## O in a subsurface interstitial site below the Al-terminated (110) face of TiAl in the γ phase, indices of the four-atom cell, the most weakly bound atom of an adsorbed layer of 10.2 O atoms/nm² (7 per cell), with the others left on the surface, most stable site 2.15 to 5 Å deep
r²SCAN+rVV10 on rescaled rev-vdW-DF2 geometries results
remark: the same calculation in rev-vdW-DF2 missed its lab check on pure metals; the slab may have a lower magnetic state
energy relative to adsorbed O: 0.69 eV

## (0001) LaF₃, ligand transfer F* + AlCl2(CH3) → Cl* + AlFCl(CH3), which hands Cl to a top La atom (originally bonded to 9 F), 1.33 nm² cell
ωB97M-V//r²SCAN+rVV10 results
remark: not checked against measurements; other bonds change too
net reaction energy including product desorption, relative to the separated reactants: -0.40 eV
ΔE from separated reactants to adsorbed products, prior to desorption: -2.77 eV
ΔE_des of the gaseous product: 2.37 eV

## monoclinic ZrO2 [P21/c], N on O's site next to Ti on Zr's site, charge 0, spin 1/2, on the O site with 3 Zr at a mean 2.09 Å, about C1 symmetry, nucleus: Zr with 6 O at 2.05 to 2.25 Å and 1 N at 2.18 Å, 2.18 Å from the atom with the most spin
HSE06 results
remark: hardly checked against measurements for such a metal; this charge is never the stable one; the isotropic part is numerically unsure by about 3 MHz; the isotropic part lacks core polarization
smallest-magnitude principal value of the ⁹¹Zr hyperfine tensor: 8.52 MHz
⁹¹Zr hyperfine interaction tensor eigenvalue of second-largest magnitude: 12.3 MHz
⁹¹Zr principal hyperfine coupling constant of largest magnitude: 12.9 MHz

## BN [F-43m, cubic], Si dopant on a B site neighboring a C dopant on a N site, charge +1, spin 1/2, about C3v symmetry
PBEsol on HSE06 geometries results
remark: probably depends on the cell's size
net unpaired spin on all boron atoms combined: 0.07 electrons
net unpaired spin on all carbon atoms combined: 0.15 electrons
net unpaired spin on all nitrogen atoms combined: 0.74 electrons
net unpaired spin on all silicon atoms combined: 0.04 electrons

## the gas-phase protolysis GeH3NH2 + NH3 → GeH2(NH2)2 + H2
ωB97X-D3(BJ) results
R_Ge–H (reacting bond in reactant 1): 1.54 angstrom
BO_Mayer(Ge–H) of the reacting bond in reactant 1: 0.96
Hirshfeld atomic charge on germanium in reactant 1: 0.33 e
second reactant's reacting H–N bond length: 1.01 angstrom
Mayer bond order of the reacting H-N bond in the second reactant: 1.00

## GaAlAs2 (P-4m2) with Mg on 6.25% of the Ga sites (6.8×10²⁰ cm⁻³), ordered alloy, periodic array of neutral dopants, at the undoped r2SCAN lattice, no spin-orbit coupling
HSE06 on r²SCAN geometries results
remark: not checked against measurements
shift with doping of the lowest-lying state of the split conduction band minimum (CBM): 0.036 eV
unfolding weight of the lowest-energy CBM sublevel: 70 %
energy of the second-lowest split conduction-band-edge level in the doped crystal relative to the undoped edge: 0.261 eV
spectral weight of the second-lowest level of the split conduction band edge: 15 %
energy shift upon doping of the third-lowest level of the split conduction band minimum: 0.588 eV
spectral weight of level 3 (third-lowest in energy) of the split conduction band edge: 9 %

## (110) ZnF₂, reaction Zn* + N2H4(g) → Zn(N2H4)* at a top Zn atom (originally bonded to 5 F), 1.65 nm² cell
ωB97M-V//r²SCAN+rVV10 results
remark: not checked against measurements
ΔE_uptake of the ligand: -2.25 eV

## amorphous Al₂O₃ with 7.2 OH groups/nm², C atom (in a molecule with no bond to the surface; bonded to 3 H and C; one of 4 alike) of intact adsorbed SiH3(NiPr2), coverage 0.90 per nm²
PBEsol ΔSCF on r²SCAN+rVV10 geometries results
remark: not checked against measurements; one small patch, and a learned potential made the glass; the surface is metastable, as it has a lower form
ΔEB(C 1s) relative to C coordinated by 3 H and one C in SiH₃(NiPr₂) gas: -0.29 eV

## Zn2SnO4 (P4122) with Ce on 3.12% of the Zn sites (7.7×10²⁰ cm⁻³), periodic array of neutral dopants, site beside 4 O, at the undoped r2SCAN lattice, no spin-orbit coupling
TASK on r²SCAN geometries results
remark: not checked against measurements; the relaxation didn't fully converge
impurity potential seen by electrons 1.11 eV from EC at a crystal momentum transfer of 0.63 Å⁻¹ (rms matrix element × V_cell): 48 eV Å³

## amorphous In-Ga-Zn oxide (In:Ga:Zn = 2:1:3), In atom (bonded to 6 O; 2.31 Å from the defect) at an O vacancy with one H 3.7 Å away (charge +1; as H on metal; the missing O was bonded to 3 In and 2 Zn; the metals nearest to the vacant site are Zn at 2.2 Å, In at 2.2 Å, In at 2.3 Å, In at 2.5 Å and Zn at 2.5 Å)
HSE06 on r²SCAN geometries results
remark: such values missed their lab check, which had only other elements; a learned potential made the glass
C_Q(¹¹⁵In): -137 MHz

## surface-hydroxylated anatase TiO₂(001) (4.7 OH_t/nm²), surface O atom (bonded to H and Ti, and to Zr of the adsorbate; 0.4 Å above the adsorbate-free surface's top heavy atom) beside intact adsorbed ZrCl4, coverage 0.78 per nm²
r²SCAN ΔSCF on r²SCAN+rVV10 geometries results
remark: its lab check passed, but had no case like this; the real surface's full reconstruction is left out
O 1s core ionization energy (relative to the vacuum level of the surface with no adsorbate, calibrated using one experimental peak): 537.33 eV
XPS chemical shift of O 1s from the substrate component: 1.68 eV
initial-state contribution to the O 1s core-level shift relative to the substrate peak: 0.40 eV
O 1s core-level shift from the substrate line (final-state part only): 1.28 eV

## AlAs, Sn dopant on an Al site, charge +1
r²SCAN results
remark: such values missed their lab check; one k-point can split like atoms by about 0.3 eV
initial-state As 3d core-level binding-energy shift relative to the perfect crystal, averaged over 4 atoms 2.6 Å from the defect center: 0.76 eV

## β-Si₃N₄(0001) surface terminated with 6.0 NH₂ and 6.0 NH per nm², band of the symmetric N-C stretch of CH3 bonded to N (3 modes per cell) at the reacting site after the step N-H* + Hf(NMe2)4 → N-Hf(NMe2)3* + HNMe2, 1.5 nm² cell
PBEsol results
remark: not checked against measurements; the product may have lower forms; rough, from few k-points
IR band intensity per simulation cell (sum over both field directions parallel to the surface): 430 km/mol

## Ir(CF₃C(O)CC(CF₃)O)* → Ir* + CF₃C(O)CC(CF₃)O* on Ir(100)
rev-vdW-DF2 results
d(Ir–O) at the transition state for the bond being cleaved: 2.90 angstrom
transition-state imaginary-mode wavenumber with immobile slab atoms, sign dropped: 119 cm⁻¹
net QTAIM charge on the adsorbate in the transition state: -0.80 e
ZPE correction to the forward barrier: -0.01 eV

## TiSi₂ [Cmcm, orthorhombic], vacancy-assisted Cr migration, on Ti's site, paired with a vacancy of Ti, axes a < c < b
r²SCAN results
remark: this method missed its lab check; an upper bound
diffusion activation energy at constant vacancy concentration: 4.78 eV

## vacant Ge site near the interface between a SiO₂ layer and the underlying Si₀.₇₅Ge₀.₂₅(110) held at the in-plane lattice constant of Si, 6.8 Å into the Si0.75Ge0.25 from interface 1, at a site bonded to 1 Ge + 3 Si
HISS results
remark: one site in one model; a nearby site is lower; a lower state of another sort isn't counted; the same calculation in HSE06 missed its lab check
effective electron correlation energy, U_eff, of the defect in charge state -1: 0.20 eV

## GaN, Li dopant on a Ga site neighboring a Ge dopant on a Ga site, charge +1, spin 1, about C1 symmetry, nucleus: N with 3 Ga at 1.95 to 1.96 Å and 1 Li at 2.22 Å, 3.54 Å from the atom with the most spin
HSE06 results
spin-up minus spin-down p occupation in the atom's PAW sphere: 0.506 electrons

## tetragonal GeO₂, Ru dopant on a Ge site, net spin 3 μB at charge +1 and 2 μB at charge 0
HISS results
remark: such values missed their lab check
emission FWHM at 0 K for electron capture in charge state +1: 0.57 eV

## amorphous ternary oxide containing gallium and zinc in a mole ratio of 1 to 2, O atom (bonded to 1 Ga and 2 Zn; 3.50 Å from the defect) at an O vacancy (charge 0; the missing O was bonded to 1 Ga and 3 Zn; nearest metals Zn at 1.7 Å, Zn at 1.8 Å, Zn at 1.9 Å, Ga at 3.0 Å and Zn at 3.2 Å)
r²SCAN results
remark: such values missed their lab check; a learned potential made the glass; includes a lasting rearrangement of the glass; the sign means little, as η is near 1
oxygen-17 quadrupolar coupling C_Q: 3.65 MHz
EFG asymmetry parameter η: 0.97

## the reaction 5 Ti(CH3)Cl3(g) + 54 SiH2I2(g) → Ti5Si3(s) + 36 SiHI3(g) + 15 SiH3Cl(g) + 11 H2(g) + 5 CH4(g)
CCSD(T) with measured sublimation enthalpies and rev-vdW-DF2's formation energy of the solid results
ΔH_298K for the reaction: -5.38 eV

## 4H-SiC [P63mc], interstitial Au, 4H polytype, charge 0, spin 1/2, about C1 symmetry, nucleus: C with 4 Si at 1.83 to 1.90 Å, 1.83 Å from the atom with the most spin
HSE06 results
remark: this charge is never the stable one
¹³C hyperfine tensor eigenvalue with the smallest absolute value: 26.4 MHz
A(¹³C) principal value (second largest in magnitude): 26.8 MHz
largest-magnitude principal value of the ¹³C hyperfine tensor: 39.3 MHz
core-polarization contribution to the ¹³C isotropic hyperfine coupling constant: -3.21 MHz

## wurtzite ZnO, clean (10-10) surface, ordered monolayer of the carboxylic acid C7H5F9O2 (R-COOH → RCOO* + H*, R = 1H,1H,2H,2H-perfluorohexyl, H* on a surface anion), 2.98 molecules per nm², 1 per cell
BEEF-vdW on rev-vdW-DF2 geometries results
remark: not checked against measurements
grafting energy per molecule from the vapour onto the ungrafted surface (favourable when negative): -2.74 eV

## Si(111), with one OH on each top Si atom, etch step (*Si)3Si(OH) + HF(g) + HF(g) → (*Si)3SiF + HF(g) + H2O(g) (HF replacing OH, with a second HF as the proton's relay), 1.15 nm² cell
rev-vdW-DF2//r²SCAN+rVV10 results
remark: r2SCAN+rVV10 missed its lab check on barriers; a higher saddle may lie on the way
Ea (from the adsorbed state): 1.00 eV
transition-state energy relative to the separated reactants: -0.61 eV
transition-state energy relative to the adsorbed products: 1.01 eV
effective activation energy Ea,eff (largest rise from any state to any subsequent state, desorption included): 1.34 eV

## (Sr, W):HfO₂, antipolar orthorhombic Pbca, Sr/(all cations) = 3.12%, W/(all cations) = 3.12%, stress-free, one quasi-random Hf30SrWO64 cell
PBEsol results
remark: not checked against measurements
shortest pseudocubic lattice parameter: 5.004 angstrom
intermediate pseudo-cubic cell parameter: 5.061 angstrom
maximum pseudocubic lattice parameter: 5.225 angstrom

## AlSb (F-43m) with Zn on 6.25% of the Al sites (1.1×10²¹ cm⁻³), periodic array of neutral dopants, at the undoped r2SCAN+rVV10 lattice, no spin-orbit coupling
r²SCAN results
remark: not checked against measurements
number of valence-band holes per acceptor: 1

## AlMo₃ [Pm-3n, cubic], one Ar atom captured by the Mo monovacancy
PBEsol on rescaled r²SCAN geometries results
remark: not checked against measurements
base-10 logarithm of the number of vacancies per host atom needed to bind half of the argon atoms at 100 °C: -89.5
base-10 logarithm of the number of vacancies per host atom needed to bind half of the argon atoms at 400 °C: -50.1
base-10 logarithm of the number of vacancies per host atom needed to bind half of the argon atoms at 800 °C: -31.9

## siloxane-terminated α-quartz SiO₂(0001), band of the umbrella of CH3 bonded to Si (3 modes per cell) at the reacting site after the step SiMe3(NMe2) → SiMe3* + NMe2*, 1.4 nm² cell
rev-vdW-DF2 results
remark: not checked against measurements; the product may have lower forms
out-of-plane IR intensity per cell: 15 km/mol

## polar orthorhombic (Pca21) HfO2 with Al on 6.25% of the cation sites and Nb on 6.25% of the cation sites, (001) film at 0% biaxial strain, one quasi-random Hf28Al2Nb2O64 cell, uniform polarization reversal with the polar and spacer layers swapping roles
LDA results
remark: not checked against measurements
energy barrier to polarisation reversal, ΔEb: 55.0 meV per formula unit
relative energy of the reversed state (initial state = 0, dopants not redistributed): 8.9 meV per formula unit
switched charge density along c divided by two (Ps): 52.9 μC cm⁻²

## LaAlO₃ glass, reaction Al-O + HF → Al-F + H-O of one molecule with one Al-O bond, mean over 2 typical bonds
rev-vdW-DF2 on r²SCAN+rVV10 geometries results
remark: the same calculation in r2SCAN+rVV10 missed its lab check on reaction energies; a learned potential made the glass; the search is unsure in glasses with a metal; many such bonds gave no path; at some sites the attacked bond doesn't fully break; at some sites it includes a lasting rearrangement of the glass
overall reaction energy from the free gas molecule and guest-free glass to the product (negative if downhill): -0.35 eV

## Sn_Al substitution at the Σ3 (111)[1-10] STGB in CsCl-type NiAl, 1.76 solute atoms per nm²
RPBE results
remark: not checked against measurements
segregation energy from the same sort of site in bulk NiAl (negative if bound) at the most stable site: -0.82 eV

## displacement of 3 H₂O from [Zn(H₂O)₆]²⁺(aq) by C₅H₇NO₄²⁻(aq) to form [Zn(C₅H₇NO₄)(H₂O)₃](aq), ligand, in any protonation state: L-glutamate
ωB97M-V/C-PCM//B3LYP-D4 with no outer waters results
remark: the same calculation in ωB97M-V/SMD missed its lab check
log₁₀ K_bind (25 °C): 22.0

## oxygen-vacancy–nitrogen complex near the interface of an amorphous HfO₂ film on amorphous SiO₂, 0.3 Å into the amorphous HfO2 from interface 1
HSE06 results
remark: one site in one model; a metastable level; this method missed its lab check
thermodynamic transition level ε(+1/0) relative to the valence band maximum of amorphous HfO₂: 1.68 eV
thermodynamic transition level ε(0/-1) relative to the valence band maximum of amorphous HfO₂: 1.57 eV